{"compound": "triclinic PdSb2F12", "space_group": "P-1, no. 2", "system": "conduction electrons", "method": "r2SCAN with spin–orbit coupling", "remark": "The undoped crystal's own electrons and holes change the coefficient by 10 μV/K or more up to 10¹⁸ per cm³ at 600 K and up to 10¹⁹ at 900 K, and the second set's often at heavier doping and lower temperature too. Those values hang on the gap, and on giving electrons and holes the same relaxation time. r2SCAN usually makes a gap too narrow. HSE06 gives these bands a gap of 2.87 eV; The electrons are so heavy that they may hop rather than move in bands, which the calculation assumes", "thermopower S with 1e+18 carriers/cm³ at 900 K [μV K⁻¹]": -399, "thermopower S with 1e+19 carriers/cm³ at 900 K [μV K⁻¹]": -440, "thermopower S with 1e+20 carriers/cm³ at 900 K [μV K⁻¹]": -390, "thermopower S with 1e+21 carriers/cm³ at 900 K [μV K⁻¹]": -190}
{"compound": "rhombohedral BaB2O4", "space_group": "R-3c, no. 167", "system": "conduction electrons", "method": "HSE06 with spin–orbit coupling", "thermopower S with 1e+18 carriers/cm³ at 900 K [μV K⁻¹]": -570, "thermopower S with 1e+19 carriers/cm³ at 900 K [μV K⁻¹]": -373, "thermopower S with 1e+20 carriers/cm³ at 900 K [μV K⁻¹]": -184}
{"compound": "monoclinic HgAg2GeS4", "space_group": "Pc, no. 7", "system": "free holes", "method": "HSE06 with spin–orbit coupling", "thermopower S with 1e+18 carriers/cm³ at 900 K [μV K⁻¹]": 733, "thermopower S with 1e+19 carriers/cm³ at 900 K [μV K⁻¹]": 535, "thermopower S with 1e+20 carriers/cm³ at 900 K [μV K⁻¹]": 340, "thermopower S with 1e+21 carriers/cm³ at 900 K [μV K⁻¹]": 163}
{"compound": "NaCl-type ZnSe", "system": "free holes", "method": "r2SCAN with spin–orbit coupling", "remark": "The undoped crystal's own electrons and holes change the coefficient by 10 μV/K or more up to 10²¹ per cm³ at 300 K, up to 10²¹ at 600 K and up to 10²¹ at 900 K, and the second set's often at heavier doping and lower temperature too. Those values hang on the overlap, and on giving electrons and holes the same relaxation time. r2SCAN can close a real gap. HSE06 gives these bands no gap", "thermopower S with 1e+18 carriers/cm³ at 900 K [μV K⁻¹]": 46, "thermopower S with 1e+19 carriers/cm³ at 900 K [μV K⁻¹]": 46, "thermopower S with 1e+20 carriers/cm³ at 900 K [μV K⁻¹]": 50, "thermopower S with 1e+21 carriers/cm³ at 900 K [μV K⁻¹]": 73}